DFT results

A (110) slab of CuCdAlTe3 (C2221) was studied in DFT-r2SCAN, where its surface energy equals 0.4 J m-2.

Within r2SCAN+D4, Bi4GeTe7 (P-3m1) is found to have a magnetic moment per atom of 0.0 Bohr magnetons per atom.

Within r2SCAN+rVV10, Ag2BeSnSe4 (I-4) (temperature: 300, grain: 20) is found to have a largest eigenvalue of κ_lat (r2SCAN, phonon BTE, T = 300 K) of 0.72 W/m·K, an isotopically pure average lattice thermal conductivity at 300 K (r2SCAN, BTE) of 0.68 W/m·K, a 4ph scattering rate Γ_4ph normalised by the total rate for heat-carrying modes at 300 K (BTE with r2SCAN force constants) of 39.0 %, a phonon mean-free-path at a normalised accumulated thermal conductivity of 0.5 at 300 K (Peierls–Boltzmann equation, r²SCAN) of 6.1 nm, a κ_L along a at 300 K (BTE, r2SCAN) of 0.72 W/m·K and a κ_ph(300 K) parallel to b from the Peierls–Boltzmann equation at the r²SCAN level of 0.72 W/m·K.

LuCuS2 (P63/mmc) was studied in DFT-r2SCAN, where its magnetic moment per atom equals 0.0 Bohr magnetons per atom.

ordered Mg0.75Zn0.25S (Pmn21) was studied in DFT-r2SCAN, where its average volume per atom equals 22 A^3/atom.

indium(II) telluride (P63/mmc) was studied in derived from AMSET without the carriers' screening of phonons (r2SCAN's bands fitted to HSE06's, with spin-orbit coupling), and from the phonons' Boltzmann equation (r2SCAN+rVV10), where its ZT_max (p-type, T = 300 K, calculated κ_ph) equals 0.0325.

A (10-10) slab of Sc2InC MAX phase was studied in r2SCAN+rVV10, where its work function equals 3.4 eV.

Within r2SCAN+rVV10, CdInSbTe (R3m) is found to have a κ_L along a at 300 K (BTE, r2SCAN) of 5.42 W/m·K, a κ_ph(300 K) parallel to b from the Peierls–Boltzmann equation at the r²SCAN level of 5.42 W/m·K, a c-axis κ_lat at 300 K from first-principles Boltzmann transport (r²SCAN) of 5.07 W/m·K, a phonon mean-free-path at a normalised accumulated thermal conductivity of 0.5 at 300 K (Peierls–Boltzmann equation, r²SCAN) of 106.7 nm, an isotopically pure average lattice thermal conductivity at 300 K (r2SCAN, BTE) of 5.36 W/m·K and a 4ph scattering rate Γ_4ph normalised by the total rate for heat-carrying modes at 300 K (BTE with r2SCAN force constants) of 25.7 %.

Within r2SCAN+rVV10, a (100) slab of pyrite-type magnesium ditelluride is found to have a surface energy of 0.4 J m-2.

The (10-10) surface of Ca3CrS5 (P63/mcm) was studied in DFT-r2SCAN, where its surface energy equals 0.6 J m-2.

YbHg2 (P6/mmm) was studied in DFT-r2SCAN, where its crystallographic density D_x equals 13.08 g/cm^3, its E_compound − E_competing phases equals -10 meV per atom and its cohesive energy E_c equals 1.50 eV/atom.

Within a learned potential, harmonic, on a structure that the potential relaxed and DFT didn't, Ba2HfO4 (I4/mmm) is found to have a lowest Γ-point optical phonon frequency from a machine-learned potential (negative if imaginary) of 91 cm-1, a MLIP highest zone-center phonon frequency without the non-analytical correction of 558 cm-1, a lowest phonon frequency at cell-doubling wavevectors from a machine-learning potential (negative if imaginary) of 48 cm-1, a frequency of the most unstable phonon mode with a machine-learned interatomic potential (negative, or 0 if all modes are stable) of 0 cm-1, a phonon ω_max (MLIP) of 813 cm-1 and a first moment of the normalised phonon DOS from a machine-learned potential of 259 cm-1.

Within at 0 K, r2SCAN+rVV10, K2S3 (Cmc21) is found to have a max. clamped EO coefficient r_ij of 14.86 pm/V, a maximum n³r (clamped) of 124.8 pm/V and a best-direction ratio of clamped n³r to the dielectric constant along the field of 17.794 pm/V.

Within HSE06, of the electrons alone, at long wavelengths, BaCa2(AsO4)2 (R-3m) is found to have a birefringence magnitude of 0.014 and a refractive index n of 1.774.

Within DFT-r2SCAN, KLi3PbO4 (P-1) is found to have a modulus of elasticity in shear of 37 GPa and a Young modulus of 93 GPa.

strontium orthogermanate (P21/c) was studied in DFT-r2SCAN, where its modulus of elasticity in shear equals 43 GPa and its Young modulus equals 111 GPa.

Ba3Al3Si2 (Cmcm) was studied in DFT-r2SCAN, where its modulus of elasticity in shear equals 30 GPa and its Young modulus equals 72 GPa.

Within DD-r2SCANH, CaCo2O4 (Pnma) is found to have a smallest vertical gap relative to the band gap E_g, both from DD-r2SCANH of 0.00 eV.

TiW3 (Fm-3m) was studied in DFT-r2SCAN, where its modulus of elasticity in shear equals 89 GPa and its Young modulus equals 239 GPa.

Within DFT-HSE06, MgInF5 (C2/c) is found to have a theoretical band-gap energy of 7.1 eV.

CuBS2 (I-42d) was studied in DFT-r2SCAN, where its crystallographic density D_x equals 4.09 g/cm^3, its E_compound − E_competing phases equals -15 meV per atom and its cohesive energy E_c equals 4.43 eV/atom.

A (0001) slab of Li2HfN2 (P-3m1) was studied in DFT-r2SCAN, where its ionisation energy equals 2.3 eV.

Within DFT-HSE06, CaZnSe2 (Pmn21) is found to have a theoretical band-gap energy of 2.6 eV.

Within Boltzmann equation in the hybrid HSE06, vanadium(III) oxyfluoride (Pmn21) (remark: without scattering by spins) is found to have a lattice thermal conductivity anisotropy ratio κ_max/κ_min at 300 K (BTE, HSE06) of 1.62, a smallest principal value of the HSE06 BTE lattice thermal conductivity tensor at 300 K of 8.96 W/m·K and a Tr(κ_ph)/3 at 300 K at the HSE06 level of 11.1 W/m·K.